[DFT-r2SCAN] Sc3NiSi3 [C2/m, #12]: B_0 = 119 GPa
[DFT-r2SCAN] HfMnAl [Amm2, #38]: B_0 = 107 GPa
[DFT-r2SCAN] FeCd [P6/mmm, #191]: B_0 = 82 GPa
[r²SCAN+U] MgHg2Se3 [Cmc2_1, #36]: B_0 = 49 GPa
[DFT-r2SCAN] Sr5Ga6O14 [P2_1/c, #14]: B_0 = 97 GPa
[revTPSS] ZrCo2Si2 [I4/mmm, #139]: B_0 = 206 GPa
[r²SCAN+rVV10] Li3Au2In3 [R3m, #160]: B_0 = 70 GPa
[r²SCAN+rVV10] half-Heusler MgCuSb [F-43m]: B_0 = 78 GPa
[r²SCAN+rVV10] BaIn2P2 [P2_1/m, #11]: B_0 = 47 GPa
[DFT-r2SCAN] KO3 [I4/mcm, #140]: B_0 = 22 GPa
[r²SCAN+U] K2Mo3O10 [C2/c]: B_0 = 25 GPa
[DFT-r2SCAN] Cu3Cr4Te8 [Imm2, #44]: B_0 = 62 GPa